Simulation summary

[r2SCAN ΔSCF on r2SCAN+rVV10 geometries] amorphous Al2O3 surface at a coverage of 7.2 F atoms per nm², surface Al atom (bonded to F and 2 O, and to C of the adsorbate; 1.0 Å below the adsorbate-free surface's top heavy atom) beside intact adsorbed MgCp2, at a coverage of 0.90/nm² (remark: its lab check passed, but had no case like this; one small patch, and a learned potential made the glass; the surface is metastable, as it has a lower form; partly dissociated, with a bond stretched by over 18%; its calibration, in a metal, may not carry over; a bond of the surface opens): core-level Al 2p3/2 binding energy (from the vacuum level of the adsorbate-free surface, calibrated to one measured line) = 81.01 eV